Calculated properties

PET-OMat-S (machine-learned potential) run on Ca2CuO3 (space group Immm), -2% uniaxial strain along [100] finished: energy relative to the unstrained cell = 2.632 meV/atom, uniaxial stress, positive in tension = -3.355 GPa
r²SCAN run on Ga2SbS4 (space group I4/m), +2.4% (001) biaxial strain, out-of-plane dimension fixed finished: energy relative to the unstrained cell = 3.580 meV/atom, mean in-plane stress, positive in tension = 0.847 GPa
r²SCAN run on KBrCl2 (space group R-3m), shear strain of +1.5% between the [1-100] and [0001] directions finished: energy relative to the unstrained cell = -0.010 meV/atom, shear stress = -0.006 GPa
LDA run on InGa2BP4 (space group R3m), biaxially strained by +0.5% in the (0001) plane finished: energy relative to the unstrained cell = 0.557 meV/atom, mean in-plane stress, positive in tension = 0.933 GPa
PBEsol run on Pb3Sn2S4Se (space group R3m), +1.6% (0001) biaxial strain, out-of-plane dimension fixed finished: energy relative to the unstrained cell = 5.031 meV/atom, mean in-plane stress, positive in tension = 1.905 GPa
PET-OMat-S (machine-learned potential) run on InS (space group Pnnm), biaxially strained by -1% in the (100) plane finished: energy relative to the unstrained cell = 0.746 meV/atom, mean in-plane stress, positive in tension = -0.467 GPa
vdW-DF2 run on Mg2GeO4 (space group Fd-3m), +3% uniaxial strain along [001] finished: energy relative to the unstrained cell = 5.456 meV/atom, uniaxial stress, positive in tension = 5.548 GPa
BEEF-vdW run on Ge3Si6C (space group Cm), ε = +3% along [001], all other strain components zero finished: energy relative to the unstrained cell = 10.27 meV/atom, uniaxial stress, positive in tension = 5.610 GPa
PBEsol run on HfSeH2 (space group R3m), -2.25% (0001) biaxial strain, out-of-plane dimension fixed finished: energy relative to the unstrained cell = 12.03 meV/atom, mean in-plane stress, positive in tension = -7.734 GPa
r²SCAN run on Rb2ZrCl2Br4 (space group C2/m), +2% [010] uniaxial strain finished: energy relative to the unstrained cell = 0.942 meV/atom, uniaxial stress, positive in tension = 0.447 GPa
MACE-MPA-0 (machine-learned potential) run on Pt2Au3 (space group R-3m), biaxially strained by +2% in the (0001) plane finished: energy relative to the unstrained cell = 8.698 meV/atom, mean in-plane stress, positive in tension = 3.832 GPa
r²SCAN run on YSeO3F (space group P2_1/m), ε = +1.5% along [100], all other strain components zero finished: energy relative to the unstrained cell = 1.860 meV/atom, uniaxial stress, positive in tension = 2.315 GPa
r²SCAN run on Ca2AuO2Br (space group R-3m), biaxially strained by -3% in the (0001) plane finished: energy relative to the unstrained cell = 15.01 meV/atom, mean in-plane stress, positive in tension = -4.182 GPa
PET-OMat-S (machine-learned potential) run on V2Mn3Al (space group Cmmm), +0.8% [100] uniaxial strain finished: energy relative to the unstrained cell = 0.564 meV/atom, uniaxial stress, positive in tension = 1.850 GPa
PBEsol run on antiperovskite Ti3InN, +1.5% [001] uniaxial strain finished: energy relative to the unstrained cell = -0.384 meV/atom, uniaxial stress, positive in tension = -0.322 GPa
r²SCAN run on In2GaAlSe4 (space group C2), biaxially strained by +3% in the (001) plane finished: energy relative to the unstrained cell = 3.261 meV/atom, mean in-plane stress, positive in tension = 0.019 GPa
PBEsol+U run on Li5CuO4 (space group C2/m), biaxially strained by -1% in the (100) plane finished: energy relative to the unstrained cell = 0.845 meV/atom, mean in-plane stress, positive in tension = -1.514 GPa
r2SCAN+SOC run on Cs3Ag2Cl2Br3 (space group I4/mmm), -2% [110] uniaxial strain finished: energy relative to the unstrained cell = 1.660 meV/atom, uniaxial stress, positive in tension = -0.732 GPa
r2SCAN+D3(BJ) run on InGaO3 (space group Cmc21), -1.5% uniaxial strain along [100] finished: energy relative to the unstrained cell = 1.818 meV/atom, uniaxial stress, positive in tension = -3.163 GPa
LDA run on 1T-HfSe2 (space group P-3m1), +0.8% uniaxial strain along [1-100] finished: energy relative to the unstrained cell = 0.407 meV/atom, uniaxial stress, positive in tension = 0.955 GPa
PET-OMat-S (machine-learned potential) run on tetragonal SiS2 (space group I-42d), biaxially strained by +0.8% in the (001) plane finished: energy relative to the unstrained cell = 0.196 meV/atom, mean in-plane stress, positive in tension = 0.169 GPa
r2SCAN+SOC run on AlInGa2N2As2 (space group Pm), +4.5% (001) biaxial strain, out-of-plane dimension fixed finished: energy relative to the unstrained cell = 51.90 meV/atom, mean in-plane stress, positive in tension = 9.693 GPa
r2SCAN+rVV10 run on SrCaGe2Se4 (space group P2/m), biaxially strained by -2.4% in the (001) plane finished: energy relative to the unstrained cell = 8.378 meV/atom, mean in-plane stress, positive in tension = -2.268 GPa
r²SCAN run on Mg2Cd3SSe4 (space group R3m), +1.5% biaxial strain in the (0001) plane, other dimensions held finished: energy relative to the unstrained cell = 4.438 meV/atom, mean in-plane stress, positive in tension = 1.696 GPa